- an O vacancy near the interface of amorphous Al2O3 on amorphous SiO2, 3.0 Å into the amorphous SiO2 from interface 2, at a site bonded to 2 Si: DFT-HSE06 (remark: one site in one model; shallow levels aren't counted) stable charge state at the VBM of amorphous Al2O3 2 e, stable charge state at the CBM of amorphous Al2O3 0.00 e